Simulation summary

| Crystal | Space group | Case | Functional | Remark | Result |
|---|---|---|---|---|---|
| magnesium monoxide | - | interstitial Ni atom, in the most stable geometry along its diffusion pathway | HSE06 hybrid DFT | a rival form or path lies close; the supercell may bias an open shell's anisotropy; not checked against measurements | lowest principal elastic dipole moment at charge +2 and E_F = E_v (positive sign: defect expands the lattice) 22.4 eV; elastic dipole tensor, middle principal component, q = +2, E_F at VBM, positive if the defect expands the lattice 22.6 eV; maximum eigenvalue of the elastic dipole tensor P_ij for q = +2 and E_F = E_VBM (positive = expansive) 28.6 eV |
| gallium monoarsenide | - | Te dopant on an As site complexed with an interstitial H atom, charge 0, atom: Ga with 1 H at 1.62 Å and 3 As at 2.43 Å, 1.6 Å from the defect | r2SCAN ΔSCF | such values missed their lab check, which had only other elements; one k-point can split like atoms by about 0.3 eV | ΔE_B(Ga 2p) relative to the perfect crystal -0.45 eV; initial-state contribution to the Ga 2p core-level shift relative to the perfect crystal -0.43 eV; ΔE_B(Ga 2p) due to final-state effects (vs. the pristine host) -0.02 eV |
| Si2N2O | Cmc21 | Al on Si's site next to P on Si's site, charge -1, spin 1/2, about C1 symmetry | HSE06 hybrid DFT | this charge is never the stable one | total spin-up minus spin-down population of the Al atoms 0.00 electrons; total spin-up minus spin-down population of the N atoms 0.30 electrons; total spin-up minus spin-down population of the O atoms 0.21 electrons; total spin-up minus spin-down population of the P atoms 0.44 electrons; total spin-up minus spin-down population of the Si atoms 0.05 electrons |
| anatase titanium(IV) oxide | I4₁/amd | Y dopant on a Ti site, N↑ − N↓ equivalent to 1 μB at q = 0 and 0 μB at q = -1 | DD-r2SCAN | the same atoms are lower as another defect; such barriers missed their lab check, and real ones can be far lower | classical barrier to electron trapping by the defect in charge state 0, from configuration-coordinate curves 0.30 eV |
| clean Ge(001)-(2×1) | - | reaction NH3(g) → NH2* + H* (dissociative adsorption; NH2 goes to the Ge atom and H to the Sn atom) at neighbouring atoms of two dimers in one row (bare Ge and bare Sn), in-plane supercell area 2.56 nm² | r2SCAN+rVV10 | - | ΔZPE‡ (transition state minus adsorbed state) -0.21 eV; difference in zero-point energy between the transition state and the separated reactants -0.09 eV; zero-point energy correction to the adsorption energy before reaction 0.13 eV; change in zero-point energy from the separated reactants to the product -0.06 eV |
| non-crystalline Ga-Zn oxide of metal composition Ga:Zn = 5:1 | - | Ga atom (with a share of the trapped electrons; neighbours O at 1.88, 1.95, 2.03 and 2.09 Å; nearest metal Ga at 2.41 Å; 2.56 Å from the defect) at interstitial H (charge -1; as a hydroxyl; nearest metals Ga at 2.4 Å, Ga at 2.6 Å, Ga at 2.7 Å, Zn at 3.0 Å and Ga at 3.2 Å) | r2SCAN ΔSCF | not checked against measurements; a learned potential made the glass; metals trap two of the electrons; without the cell's charged background, about 0.2 eV higher per unit of positive charge | ΔBE(Ga 2p) relative to the Ga mean in the defect-free film -0.58 eV |
| OH-terminated α-cristobalite SiO₂(101) with 4.9 single Si-OH groups per nm² | - | band of the O-H stretch of OH bonded to Si (one mode per cell) at the reacting site after the step O-H* + HfCp2Cl2 → O-Hf(C5H5)2Cl* + HCl, 1.6 nm² per periodic cell | rev-vdW-DF2 | such values missed their lab check in r2SCAN+rVV10; the product may have lower forms | harmonic normal-mode frequency 3679 cm-1 |
| elemental silicon | Fd3̄m | interstitial Ge at the Lomer edge dislocation, Burgers vector 1/2⟨110⟩, line along ⟨110⟩, glide plane (001), core structure: 5/7 ring, one defect per 15.4 Å of line | r2SCAN meta-GGA | the crystal between the cell's cores is strongly sheared | nearest-neighbour distance of Ge in the bulk, charge state +2 2.49 Å; Löwdin partial charge of Ge in the bulk for the +2 charge state 0.24 e |
| interface model of monoclinic HfO₂(001) on a-SiO₂ | - | Hf atom (bonded to 7 O at 2.06 to 2.25 Å; 2.7 Å from the defect's centre; 4.1 Å into the monoclinic HfO2 from the interface) at interstitial H (charge +1; 5.6 Å into the monoclinic HfO2 from the interface) in a stack | HSE06 ΔSCF | atoms' shifts narrowly missed their lab check; one small model of the interface; the frozen core made Hf's shifts 21% too large in test molecules | Hf 4f core-level shift relative to the mean binding energy inside the defect-free monoclinic HfO₂ 0.46 eV |
| 4H-carborundum | P6₃mc | Cl dopant on a C site complexed with an interstitial F atom, 4H polytype, charge +1, spin 1/2, on the hexagonal site of C, about C1 symmetry, nucleus: Si with 3 C at 1.83 to 1.84 Å, 1 Cl at 2.55 Å and 1 Si at 2.63 Å, with the most spin | DD-PBE0 on HSE06 geometries | - | spin-up minus spin-down electron count in the atom's Voronoi cell 0.290 electrons |
| amorphous mixed oxide of indium, gallium and zinc in the atomic proportions 2:3:1 | - | O atom (bonded to 2 In and 2 Zn; 2.85 Å from the defect) at an O vacancy with one H 6.0 Å away (charge -1; as H on metal; the missing O was bonded to 1 In and 2 Ga; the metals nearest to the vacant site are In at 2.0 Å, Zn at 2.3 Å, Ga at 2.5 Å, Ga at 3.0 Å and In at 3.1 Å) | r2SCAN meta-GGA | not checked against measurements; a learned potential made the glass; it may ionize in a larger cell; metals trap two of the electrons, and in HSE06 such forms are almost never as stable as charge +1; without the cell's charged background, about 0.2 eV higher per unit of positive charge; with the core hole its sign may differ | initial-state O 1s core-level binding energy shift relative to the O average in the defect-free film -0.31 eV; initial-state contribution to the O 1s binding energy shift, referenced to the same atom with no defect present 0.10 eV |
| N₂H₄* dissociation to NH₂NH* and H* on the PhEt-covered Ru(101̄5) surface (1.8 PhEt/nm²) | - | 1.69 nm² cell, PhEt: ethylbenzene | optB88-vdW//rev-vdW-DF2 | not checked against measurements | ΔE of reaction with adsorbates at infinite separation -0.76 eV |